DFT results

the Ag(111)–Rh(111) junction of two fcc metals (lower crystal first, 13:16 ratio of surface cells, max. strain 1.4%, 14° between close-packed directions of adjacent crystals) was studied in RPBE (remark: the same calculation in r2SCAN missed its lab check; an idealized interface), where its work of adhesion of Rh on Ag equals 1.64 J/m2.
Co on Al's site in CuAu-ordered GaAlAs2 in P-4m2 (an ordered alloy) was studied in DD-RSH-CAM (remark: may be too deep; less sure for a partly filled d or f shell; this method missed its lab check), where its charge-state transition level (0/-1) referenced to the VBM equals 0.27 eV and its charge-state transition level (0/-1) under the CBM equals 1.77 eV.
The reaction C-H* + RuO4 → C-(RuO4·H)* at a full inhibitor layer of acetic acid (bound by AcOH + OH* → C2H3O2* + H2O; 0.7 per nm²) on methylated amorphous SiO2 (a model of SiOCH), with 2.8 Si-CH3 and 1.4 OH per nm² (1.45 nm² cell, gas at 10 Pa) was studied in transition-state theory on optB88-vdW//r2SCAN+rVV10 (remark: not checked against measurements; one patch of a glass that a learned potential made; the product can fall back, so it assumes a further step that takes 1 s; the slab may have a lower form; with estimated vibrations), where its log10 of the net turnover frequency in s⁻¹ at 150 °C, neglecting competing reactions equals -6.8, its log10 of the net turnover frequency in s⁻¹ at 250 °C, neglecting competing reactions equals -6.2 and its log10 of the net turnover frequency in s⁻¹ at 350 °C, neglecting competing reactions equals -7.2.
Within r²SCAN, polar orthorhombic (Pca21) ZrO2 with Zn on 9.38% of the cation sites and compensating vacancies on 4.69% of the O sites (stress-free, one quasi-random Zr29Zn3O61 cell) (remark: not checked against measurements) is found to have a Hill-averaged bulk modulus of 193 GPa and a polycrystalline shear modulus in the Hill approximation of 83 GPa.
the reaction SiCl2SiCl3* → SiCl3* + SiCl2* on Si-terminated NiSi2(111) was studied in rev-vdW-DF2 (remark: not checked against measurements), where its ΔrE for separately adsorbed species equals -0.27 eV.
interstitial H near the interface of HfO2 on Si(001) (0.9 Å into the Si from interface 1, the upper (001) face of Si against HfO2, bonded to 1 O at charge +1, bonded to 1 Si at charge -1) was studied in HSE06 (remark: one site in one model; its depth differs with its charge), where its spin-only total magnetic moment of the supercell, charge state +1 equals 0.00 Bohr magnetons, its nearest-neighbor distance of the H atom, to O, charge state +1 equals 0.969 Å and its partial charge of the hydrogen atom from intrinsic atomic orbitals, charge state +1 equals 0.38 e.
loss of a C atom from CH3CH2C(C)(O)CHCHC* to the Rh(211) surface, leaving CH3CH2C(O)CHCHC* + C* was studied in harmonic transition-state theory on r2SCAN+rVV10//rev-vdW-DF2 (remark: the same calculation in rev-vdW-DF2 missed its lab check on barriers; the slab's lower magnetic state isn't used), where its log10 kf(200 °C) in s⁻¹ equals 4.5, its log10 kf(300 °C) in s⁻¹ equals 6.0, its log10 kf(400 °C) in s⁻¹ equals 7.1 and its log10 of the reverse rate constant in s⁻¹ at 300 °C, per site at unit coverages equals -0.1.
The reaction O-[C4H12NSi]* + HfCpCl3 → O-Hf(C5H5)Cl2* + [C4H12NSi]Cl (HfCpCl3 = trichloro(cyclopentadienyl)hafnium) at a full inhibitor layer of bis(dimethylamino)dimethylsilane (bound by SiMe2(NMe2)2 + H* → SiC4H12N* + C2H7N; 1.7 per nm²) on OH-terminated amorphous HfO2 (6.7 OH nm⁻²) (1.19 nm² periodic slab model) was studied in ωB97M-V//r2SCAN+rVV10 (remark: not checked against measurements; an unconfirmed saddle; one patch of a glass that a learned potential made), where its transition-state energy relative to the separated reactants equals 1.31 eV and its reaction barrier from the adsorbed state equals 1.96 eV.
NH3 adsorbed on hydroxylated bixbyite Y2O3(111), with 3.1 bridging OH per nm² (coverage 0.52 per nm², intact) was studied in RPA+rSE@PBEsol//r2SCAN+rVV10 (remark: not checked against measurements; a bond of the surface opens), where its binding energy to the surface (negative if bound) equals -0.81 eV.
Within HSE06, La2Ni2In in P4/mbm (cell and coordinates from the r²SCAN meta-GGA) is found to have a specific Sharvin conductance, (001) plane of 0.471 ×10¹⁵ S/m², a specific Sharvin conductance, (100) plane of 0.403 ×10¹⁵ S/m², a specific Sharvin conductance, (110) plane of 0.420 ×10¹⁵ S/m², a specific Sharvin conductance, (101) plane of 0.474 ×10¹⁵ S/m² and a specific Sharvin conductance, (111) plane of 0.476 ×10¹⁵ S/m².
The reaction O-H* + Sn(tBu)(NMe2)3 → O-Sn(tBu)(NMe2)2* + HNMe2 (first ligand exchange) on hydroxylated β-Ga2O3(010) with 5.8 terminal and 5.8 bridging OH/nm² (1.37 nm² simulation cell) was studied in HSE06-D3(BJ)//r2SCAN+rVV10 (remark: r2SCAN+rVV10 missed its lab check on barriers; other bonds change too), where its energy barrier measured from the adsorbed state equals 0.17 eV, its transition-state energy relative to the separated reactants equals -1.23 eV and its reverse activation energy from the adsorbed products equals 0.09 eV.
Within scalar-relativistic Hartree-Fock, an isolated Ti⁰–Rh⁰ atom pair (lowest unrestricted SCF solution located) (remark: unlike r2SCAN's) is found to have a Nα − Nβ at R = 0.45 Å of 3.
an (010)-oriented 180° domain boundary in polar orthorhombic ZrO2, space group Pca2_1 (tetragonal pattern preserved, polar layers shifted by one half of the cell, strained +1% biaxially across the polar axis) was studied in PBEsol (remark: not checked against measurements), where its σDW equals 244.7 mJ/m², its rigid-wall hopping barrier for one step, O staying in its cation tetrahedron equals 60.2 mJ/m² and its difference in polarization between the two sides of the wall, O staying in its cation tetrahedron equals 101.5 μC/cm2.
The reaction O-H* + Hf(OtBu)4 → O-Hf(OtBu)3* + tBuOH (Hf(OtBu)4 = tetrakis(tert-butoxo)hafnium) on OH-terminated amorphous Ta2O5 (4.7 OH nm⁻²) (1.27 nm² periodic slab model) was studied in optB88-vdW//r2SCAN+rVV10 (remark: r2SCAN+rVV10 missed its lab check on barriers; a higher saddle may lie on the way; a lower path may exist; crowded by its periodic images; one patch of a glass that a learned potential made; the slab has a lower form), where its reaction barrier from the adsorbed state equals 0.22 eV and its transition-state energy relative to the separated reactants equals -2.45 eV.
The jump of one matrix aluminum atom into an adjacent vacant aluminum site in Al3Lu in Pm-3m (hop length 2.94 Å, hop vector (0.5, 0, 0.5) in units of the lattice vectors a, b, c) was studied in PBEsol (remark: not checked against measurements), where its migration barrier equals 0.91 eV.
A metal with a share of the trapped electrons at interstitial H (charge -1; with two electrons trapped on metals) in a-In–Ga–Zn–O with cation ratio In:Ga:Zn = 2:2:1 was studied in LAK on r2SCAN geometries (remark: such values missed their lab check; a learned potential made the glass; some sites may ionize in a larger cell; some sites aren't minima in HSE06; some sites include a lasting rearrangement of the glass; most sites are probably less stable than at charge +1), where its mean abs(C_Q) of ⁶⁷Zn for 6 sites with Zn as that atom equals 24.4 MHz, its smallest absolute ⁶⁷Zn NQCC (C_Q) of 6 sites with Zn in that position equals 7.4 MHz, its ⁶⁷Zn C_Q magnitude (max of 6 Zn sites) equals 32.9 MHz, its ⁶⁷Zn C_Q magnitude std. dev. (1σ, 6 Zn sites) equals 10.0 MHz, its gallium-71 quadrupolar coupling magnitude C_Q averaged across 10 sites where the atom is gallium equals 24.1 MHz and its minimum magnitude of C_Q(⁷¹Ga) over 10 such Ga sites equals 16.7 MHz.
the reaction MoH2Cp2(g) + 7 CH3OH(g) → Mo(s) + 7 CO(g) + 10 CH4(g) was studied in ωB97M-V with measured sublimation enthalpies (remark: this method missed its lab check), where its enthalpy change of the reaction at 298 K equals -4.13 eV.
the reaction RuO(cod)* → RuO* + cod* on Ru(0001) (cod: 1,5-cyclooctadiene) was studied in RPBE//rev-vdW-DF2 (remark: the saddle has no imaginary mode on a rigid slab; DFT didn't follow the whole path), where its activation energy (Ea) relative to the adsorbed reactant state equals 1.92 eV.
Within ωB97M-V//ωB97X-D3(BJ), gaseous IrFCl (name: chlorofluoroiridium) is found to have a cation relaxation energy (E_relaxed − E_neutral geometry) of -0.05 eV and an E(anion//anion) − E(anion//neutral) of -0.05 eV.
Within r²SCAN, an O atom (bonded to 2 In and 2 Zn; 3.06 Å from the defect) at an O vacancy holding one H (charge +1; as H on metal; the missing O was bonded to 2 In and 2 Zn; nearest metals Zn at 2.0 Å, In at 2.3 Å, Zn at 2.4 Å, In at 2.5 Å and Zn at 2.9 Å) in a-In–Ga–Zn–O with cation ratio In:Ga:Zn = 5:1:6 (remark: such values missed their lab check; a learned potential made the glass) is found to have a ¹⁷O QCC (C_Q) of -3.22 MHz and an asymmetry parameter η of the electric field gradient tensor of 0.46.
The reaction Si-O + H2 → Si-H + H-O of one molecule with one Si-O bond in amorphous SiOCN with 11 at.% H (Si40O40N18C10H14 model) (attack on Si bonded to 3 O and 1 C, cleaving one typical 1.63 Å bond to O that bridges 2 Si at 160°) was studied in r2SCAN+rVV10 (remark: the glass is a bond-switching model), where its ZPVE contribution to the reactant-complex energy (w.r.t. the infinitely separated molecule and glass) equals 0.11 eV, its ZPE(TS) − ZPE(free gas) − ZPE(empty glass) equals 0.19 eV and its zero-point vibrational energy correction to the reaction energy (isolated molecule and bare glass as reactants) equals 0.26 eV.
An O atom (neighbours Ga at 1.89 Å (which has 4 O), In at 2.14 Å (6 O), Ga at 2.18 Å (5 O), In at 2.37 Å (6 O); 2.63 Å from the defect) at interstitial H (charge -1; as H on metal; nearest metals Ga at 1.8 Å, In at 2.0 Å, In at 2.7 Å, In at 3.1 Å and In at 3.4 Å) in amorphous In-Ga oxide (In:Ga = 1:1) was studied in LAK ΔSCF on r2SCAN geometries (remark: not checked against measurements; a learned potential made the glass; usually not the lowest form at this charge; includes a lasting rearrangement of the glass; without the cell's charged background, about 0.2 eV higher per unit of positive charge), where its O 1s chemical shift in binding energy, referenced to the average of all O sites in the defect-free film equals -0.29 eV.
Within LAK on r2SCAN geometries, an O atom (bonded to 2 Ga and 1 Zn; 3.53 Å from the defect) at interstitial H (charge -1; as a hydroxyl; nearest metals Ga at 2.4 Å, Zn at 2.5 Å, Zn at 2.5 Å, In at 2.6 Å and In at 3.1 Å) in underdense amorphous InGaZnO4 of density 5.24 g/cm³ (remark: such values missed their lab check; a learned potential made the glass; metals trap two of the electrons, and in HSE06 such forms are almost never as stable as charge +1; includes a lasting rearrangement of the glass) is found to have a ¹⁷O QCC (C_Q) of 4.29 MHz.
Within RPBE, the coincidence interface of Ir(111) with N-terminated WC-type TaN(0001) (16:13 coincidence cell, rotation angle 13.9°, TaN strained by 2.7% and 2.7%) (remark: not checked against measurements; an idealized interface) is found to have an energy per unit area to cleave the Ir just behind its interfacial layer of 3.92 J/m2.